Within r2SCAN, Sn5Si2C (#35) is found to have a formation enthalpy of 0.42 eV atom⁻¹.

Al3PAsSb (#20) was studied in PBEsol, where its formation enthalpy equals -0.35 eV atom⁻¹.